Calculated properties

K2NaCl3 (P-3m1) by HSE06@PBE -> computed widest gap near the Fermi level 6.270 eV, computed gap between filled and empty levels 6.270 eV
Cd2SeTe (P3m1), Bi(Te), substitution level 1/9 by GGA-PBEsol (remark: doubtful) -> net spin moment of the cell 0.484 μB, largest spin moment on one atom 0.080 μB
FeCoO2 (P4/mmm) by MACE-MPA-0 (machine-learned potential) (remark: not the ground state) -> bulk modulus 178 GPa
PdSi (palladium monosilicide), slab cut parallel to the (100) plane, ~11 Å thick, outermost Si replaced by Ge by r²SCAN -> density of states within about 0.2 eV of the Fermi level 0.463 states/eV per atom
m-zirconia, (010) surface plane, 7.8 Å slab by MACE-MPA-0 (machine-learned potential) -> surface energy 2.15 J/m² [expt.: ZrO2 (monoclinic, P21/c): mean surface energy 3.4 J/m² (surface enthalpy, anhydrous surface, averaged over facets, calorimetry on nanoparticles)]
ScBi2AlO6 (R-3), Pb substituting for Bi, 1 in 8 by SevenNet-l3i5 (machine-learned potential) -> substitution energy 0.56 eV
Ru2NbVO8 (Immm) by HSE03 -> net moment 0.33 μB per atom
SnGeTe2 (C2/m) by HSE -> computed band gap 0.24 eV
BaZrTe6 (Amm2), atomically thin sheet, 1L nanosheet by PBE+D3(BJ) -> mean distance to the nearest neighbour 3.094 Å, height between the outermost atoms 9.522 Å, lattice constant a 4.335 Å
Hf2ZrSe6 (C2/m) by PET-MAD-S 1.6+D3(BJ) (machine-learned potential) -> energy of formation -1.56 eV per atom
In6Te7Se (C2/m), short dopant–dopant distance by SevenNet-0 (machine-learned potential) (remark: doubtful: it includes the strain energy of another functional's geometry) -> interaction energy of the pair (negative for attraction) -0.011 eV
CdIn2Se4 (P-42m), Na substituting for Cd, under +1% of biaxial strain in the (001) plane, 1 in 4 by mBJ -> net spin moment of the cell 1 μB, largest spin moment on one atom 0.112 μB